Calculations on intermetallic NiAuZn$_{3}$ [P2$_{1}$/m] with r2SCAN yield a principal EFG component V$_{zz}$ at the Ni site of -1.53 ×10²¹ V/m², an asymmetry parameter of the electric field gradient at Ni of 0.59, a magnitude of C$_{Q}$(Ni) of 6.00 MHz and a highest ν$_{NQR}$(Ni) of 3.17 MHz.
Calculations on intermetallic Ba$_{3}$Mg$_{4}$Zn$_{4}$ [Immm] with r2SCAN yield a principal EFG component V$_{zz}$ at the Mg site of -0.63 ×10²¹ V/m², an asymmetry parameter of the electric field gradient at Mg of 0.19, a magnitude of C$_{Q}$(Mg) of 3.04 MHz and a highest ν$_{NQR}$(Mg) of 0.906 MHz.